Computed values

Compound & Space group & System & Method & Remark & Result \\
\hline
amorphous Al2O3 surface with an OH density of 7.2 nm⁻² & - & reaction [C6H5N]H* + Hf(NMe2)4 → [C6H5N]Hf(NMe2)3* + HNMe2 (Hf(NMe2)4 = tetrakis(dimethylamido)hafnium) at a full inhibitor layer of aniline (bound by aniline + OH* → C6H6N* + H2O; 4.5 per nm²), less one molecule per cell,, supercell area of 1.11 nm² & HSE06-D3(BJ)//r²SCAN+rVV10 & not checked against measurements; one patch of a glass that a learned potential made; the slab has a lower form & ΔE‡ relative to the separated reactants 1.09 eV; activation barrier from the adsorbed state 1.93 eV; ΔEr for forming the adsorbed products from the non-interacting reactants 0.70 eV; reaction energy including product desorption, relative to the separated reactants 0.44 eV \\
LuAgSn & P6_3mc & at the r2SCAN equilibrium geometry & PBEsol + Boltzmann transport with a constant mean free path & not checked against measurements & [ρ(B) − ρ(0)]/ρ(0) (orbital, B ⊥ J, mean of three axes, Bλ = 100 T nm) 0.86 %; [ρ(B) − ρ(0)]/ρ(0) (orbital, B ⊥ J, mean of three axes, Bλ = 1000 T nm) 58 %; relative resistivity change from orbital motion in a longitudinal magnetic field, averaged over three axes at Bℓ = 100 T nm 0.12 %; relative resistivity change from orbital motion in a longitudinal magnetic field, averaged over three axes at Bℓ = 1000 T nm 4.6 % \\